First-principles data

compound; symmetry; case; theory; remark; result
Li₄YTaO₆; C2; +2.4% uniaxial strain along [100], other dimensions held; DFT-PBEsol; -; "mean NN distance 2.049 angstrom; shortest bond length from O to its first coordination sphere 1.991 angstrom; d_max from O to its first coordination shell 2.452 angstrom"
YSc₂GaN₄; I4/mmm; on the lattice of YSc2InN4; DFT-PBEsol; -; "mean NN distance 2.269 angstrom; Ga-site bond length averaged over the 6 nearest neighbours 2.282 angstrom"
tetragonal WSi₂; -; -1.5% biaxial strain in the (100) plane, other dimensions held; DFT-PBEsol; -; "mean NN distance 2.560 angstrom; shortest bond length from W to its first coordination sphere 2.571 angstrom; d_max from W to its first coordination shell 2.585 angstrom"
Ba2CoCuO6; P-3m1; -4.5% uniaxial strain along [0001], other dimensions held; DFT-PBEsol; -; "mean NN distance 2.053 angstrom; shortest bond length from Co to its first coordination sphere 1.858 angstrom; d_max from Co to its first coordination shell 1.858 angstrom"
CdZn₇S₈; P3m1; +5.4% shear strain between [0001] and [1-100]; DFT-PBE; -; "mean NN distance 2.366 angstrom; shortest bond length from Cd to its first coordination sphere 2.490 angstrom; d_max from Cd to its first coordination shell 2.554 angstrom"
Mg₂Zn₃O₅; Imm2; +1% biaxial strain in the (010) plane, other dimensions held; DFT-PBEsol; -; "mean NN distance 1.983 angstrom; shortest bond length from Zn to its first coordination sphere 1.981 angstrom; d_max from Zn to its first coordination shell 1.998 angstrom"
Fe2SSe; P4/nmm; +3% biaxial strain in the (001) plane, other dimensions held; rev-vdW-DF2; doubtful; "mean NN distance 2.248 angstrom; shortest bond length from S to its first coordination sphere 2.190 angstrom; d_max from S to its first coordination shell 2.190 angstrom"
InAl₃O₆; R3; +1.5% biaxial strain in the (10-10) plane, other dimensions held; DFT-PBEsol; -; "mean NN distance 1.919 angstrom; shortest bond length from In to its first coordination sphere 2.080 angstrom; d_max from In to its first coordination shell 2.303 angstrom"
Li₅Nb₄O₈; F4̄3m; -; DFT-PBE; doubtful: the cells may differ in a second way, such as a distortion that only some of them made, so their differences needn't come from the stated change; "mean NN distance 1.978 angstrom; cell length a 8.662 angstrom; Nb-site bond length averaged over the 6 nearest neighbours 2.196 angstrom"
ZrTiVSi₃; Amm2; +2.25% shear strain between [001] and [010]; DFT (r2SCAN); -; "mean NN distance 2.613 angstrom; shortest bond length from Zr to its first coordination sphere 2.751 angstrom; d_max from Zr to its first coordination shell 2.915 angstrom"
Au₃Cd₂; C2/m; +1% uniaxial strain along [010], other dimensions held; DFT-PBEsol; -; "mean NN distance 2.882 angstrom; shortest bond length from Cd to its first coordination sphere 2.878 angstrom; d_max from Cd to its first coordination shell 3.039 angstrom"
TaNb3Se8; P2/m; +1.5% uniaxial strain along [100], other dimensions held; DFT-PBEsol; -; "mean NN distance 2.550 angstrom; shortest bond length from Nb to its first coordination sphere 2.549 angstrom; d_max from Nb to its first coordination shell 2.618 angstrom"
BiSbSeTe₂; -; 2D slab, +1.6% uniaxial strain in its plane, at right angles to a shortest lattice vector; DFT-PBE; -; "mean NN distance 3.040 angstrom; vertical height h between the lowest and highest atoms 7.148 angstrom; shortest bond length from Bi to its first coordination sphere 3.059 angstrom; d_max from Bi to its first coordination shell 3.127 angstrom; resulting in-plane strain in the transverse direction -0.354 %"
Ge₃Sn₂SiN₈; Pm; +3% uniaxial strain along [100], other dimensions held; DFT-PBEsol; -; "mean NN distance 1.848 angstrom; shortest bond length from Ge to its first coordination sphere 1.840 angstrom; d_max from Ge to its first coordination shell 1.885 angstrom"
BaPbF₂Cl₂; R3̄m; on the lattice of BaCaF2Cl2; DFT-PBE; -; "mean NN distance 2.769 angstrom; Pb-site bond length averaged over the 6 nearest neighbours 2.568 angstrom"
Sc₂InAlN₄; Cmmm; +2% uniaxial strain along [100], other dimensions held; DFT-PBE; -; "mean NN distance 2.195 angstrom; shortest bond length from In to its first coordination sphere 2.309 angstrom; d_max from In to its first coordination shell 2.389 angstrom"
In3GaAl2P6; P3m1; +3.38% shear strain between [11-20] and [0001]; DFT-PBEsol; -; "mean NN distance 2.422 angstrom; shortest bond length from Al to its first coordination sphere 2.354 angstrom; d_max from Al to its first coordination shell 2.433 angstrom"
monoclinic WP₂; -; +2.25% shear strain between [010] and [001]; DFT-PBEsol; -; "mean NN distance 2.378 angstrom; shortest bond length from P to its first coordination sphere 2.188 angstrom; d_max from P to its first coordination shell 2.777 angstrom"
WMoS₃Se; P3m1; +2% biaxial strain in the (0001) plane, other dimensions held; PBE+D3(BJ); -; "mean NN distance 2.440 angstrom; shortest bond length from S to its first coordination sphere 2.413 angstrom; d_max from S to its first coordination shell 2.429 angstrom"
Ti6FeTeS; P-6; on the lattice of Zr6FeTeS; DFT (r2SCAN); -; "mean NN distance 2.647 angstrom; Ti-site bond length averaged over the 2 nearest neighbours 2.599 angstrom"
GaS; -; sheet, on the lattice of GaSe; DFT-PBE; -; "mean NN distance 2.424 angstrom; vertical height h between the lowest and highest atoms 4.499 angstrom; S-site bond length averaged over the 3 nearest neighbours 2.424 angstrom"
tiemannite (HgSe); -; on the lattice of CdSe; DFT-PBE; -; "mean NN distance 2.684 angstrom; Hg-site bond length averaged over the 4 nearest neighbours 2.684 angstrom"
VSbO₅; Amm2; +4.5% shear strain between [001] and [010]; DFT (LDA); doubtful; "mean NN distance 1.801 angstrom; shortest bond length from Sb to its first coordination sphere 1.856 angstrom"
In₄HfZrSi₂O₁₄; Cm; on the lattice of Y4HfZrSi2O14; DFT (LDA); -; "mean NN distance 1.846 angstrom; In-site bond length averaged over the 6 nearest neighbours 2.229 angstrom"
HfTaSiO₆; Imm2; on the lattice of HfTaTiO6; DFT (r2SCAN); -; "mean NN distance 1.977 angstrom; Si-site bond length averaged over the 8 nearest neighbours 2.144 angstrom"
Pb2ZrTiO6; P4mm; -3% uniaxial strain along [110], other dimensions held; DFT-PBE; -; "mean NN distance 2.059 angstrom; shortest bond length from Ti to its first coordination sphere 1.765 angstrom; d_max from Ti to its first coordination shell 1.765 angstrom"
LaPt4In; F-43m; +1% biaxial strain in the (001) plane, other dimensions held; DFT-PBEsol; -; "mean NN distance 2.855 angstrom; shortest bond length from Pt to its first coordination sphere 2.697 angstrom; d_max from Pt to its first coordination shell 2.739 angstrom"
MnBiTe₃; C2/m; +1.5% shear strain between [001] and [010]; rev-vdW-DF2; -; "mean NN distance 2.758 angstrom; shortest bond length from Bi to its first coordination sphere 3.069 angstrom; d_max from Bi to its first coordination shell 3.106 angstrom"
RhCoAs; Pnma; +3.6% uniaxial strain along [010], other dimensions held; DFT-PBE; -; "mean NN distance 2.362 angstrom; shortest bond length from As to its first coordination sphere 2.311 angstrom; d_max from As to its first coordination shell 2.722 angstrom"
In₅Ga₃Se₈; C2; on the lattice of In5Ga3Te8; DFT-PBEsol; -; "mean NN distance 2.656 angstrom; mean first-shell distance ⟨R⟩ for the Se site 2.763 angstrom"
marcasite-type FeSe₂; -; +2% biaxial strain in the (010) plane, other dimensions held; DFT-PBE; -; "mean NN distance 2.388 angstrom; shortest bond length from Se to its first coordination sphere 2.388 angstrom; d_max from Se to its first coordination shell 2.641 angstrom"
Hf₂WTiO₈; Pm; -2.4% biaxial strain in the (001) plane, other dimensions held; DFT-PBEsol; -; "mean NN distance 1.966 angstrom; shortest bond length from W to its first coordination sphere 1.896 angstrom; d_max from W to its first coordination shell 2.022 angstrom"